First-principles data

| crystal | space group | case | theory | calculated smallest direct gap [eV] |
|---|---|---|---|---|
| KInO2 (potassium indium oxide) | P63/mmc | - | DFT-HSE06 | 3.813 |
| CuNa2SbS4 | I-42m | - | TASK | 1.496 |
| Al5P2As2Sb | R3m | at 3 GPa | r2SCAN+SOC | 1.133 |
| CsInTe2 (cesium indium telluride) | I-4m2 | - | DFT-r2SCAN | 1.114 |